Computed values

Crystal, Space group, System, Functional, Remark, Result
gas-phase oxidative addition Rh(C2H4)Cp + PH3 → RhH(C2H4)(PH2)Cp, -, -, collision theory for hard spheres 5 Å across, "not checked against measurements; no saddle was found, and the real rate may be far lower; may be far slower at low pressure", upper-bound log₁₀[k_∞(100 °C)/(cm³ molec⁻¹ s⁻¹)] -9.4; upper-bound log₁₀[k_∞(200 °C)/(cm³ molec⁻¹ s⁻¹)] -9.3; upper-bound log₁₀[k_∞(300 °C)/(cm³ molec⁻¹ s⁻¹)] -9.3; upper-bound log₁₀[k_∞(400 °C)/(cm³ molec⁻¹ s⁻¹)] -9.3
amorphous Ga-Zn oxide (Ga:Zn = 1:2), -, "O atom (bonded to 4 Zn; 3.01 Å from the defect) at an O vacancy with one H 3.9 Å away (charge -1; as H on metal; the missing O was bonded to 4 Zn; the metals nearest to the vacant site are Zn at 1.6 Å, Zn at 1.8 Å, Zn at 1.9 Å, Zn at 2.1 Å and Zn at 2.9 Å)", DFT (r2SCAN), "such values missed their lab check; a learned potential made the glass; it may ionize in a larger cell; metals trap two of the electrons, and in HSE06 such forms are almost never as stable as charge +1", ¹⁷O quadrupole coupling C_Q (eQV_zz/h) -2.53 MHz; electric-field-gradient (EFG) asymmetry η 0.45
am-Ga2O3, -, "O atom (neighbours Ga at 1.85 Å (which has 4 O), Ga at 1.91 Å (5 O), Ga at 1.96 Å (5 O); 2.31 Å from the defect) at an O vacancy (charge +2; the missing O was bonded to 4 Ga; nearest metals Ga at 2.1 Å, Ga at 2.2 Å, Ga at 2.3 Å, Ga at 2.5 Å and Ga at 3.4 Å)", LAK with a full core hole on r2SCAN geometries, such values missed their lab check; a learned potential made the glass, shift in the O K-edge absorption threshold with respect to the same atom without the defect 0.57 eV; O K-edge XAS spectral centroid relative to that of the same atom in the absence of the defect -0.08 eV
grain-boundary diffusion of Co along the (11-24)[1-100] symmetric tilt boundary of hcp Ru, -, -, RPBE, the same calculation in r2SCAN missed its lab check, "[1-100] diffusion activation energy, migration plus any defect formation 2.33 eV; [22-4-3] diffusion activation energy, migration plus any defect formation 2.10 eV; activation energy difference relative to bulk diffusion, along the easiest direction -2.49 eV; difference between grain-boundary and bulk activation energies plus segregation energy (lowest-barrier direction) -2.79 eV"
V_Ga near the interface of Al2O3 on Ga-terminated GaAs(001), -, "0.8 Å into the GaAs from interface 1, the upper cation-terminated (001) face of GaAs against Al2O3, site bonded to 2 As + 2 O", DFT (r2SCAN), one site in one model; includes a wider rearrangement of the stack; not converged with the cell's size; the same calculation in HSE06 missed its lab check, thermodynamic charge transition level ε(+1/-1) referenced to the GaAs valence band maximum 0.01 eV
intermetallic ScAl, Pm-3m, "vacancy-mediated Ta diffusion, substitutional on the Sc site, paired with V_Sc", RPBE on r2SCAN geometries, not checked against measurements, impurity–vacancy binding energy (positive if attractive) 0.20 eV
reaction SiHCl3* → SiCl3* + H* on Si-terminated MnP-type RhSi(011) (axes b < a < c) precovered with 3.8 PF3 per nm², -, surface cell area 1.58 nm², rev-vdW-DF2, this method missed its lab check on clean surfaces' barriers; it binds differently on the clean surface, "TS energy shift, covered minus clean surface, gas-referenced 0.39 eV"
monoclinic zirconia, P21/c, "defect pair of Al replacing Zr and Al replacing Zr, q = -2", DFT (r2SCAN), -, "O Bader charge (one atom, 1.2 Å from the defect center) -1.42 e; O Bader charge (one atom, 2.0 Å from the defect center) -1.39 e; O Bader charge (one atom, 2.1 Å from the defect center) -1.40 e; O Bader charge (one atom, 2.4 Å from the defect center) -1.38 e; O Bader charge (one atom, 2.7 Å from the defect center) -1.46 e; Zr Bader charge (one atom, 2.8 Å from the defect center) 2.64 e"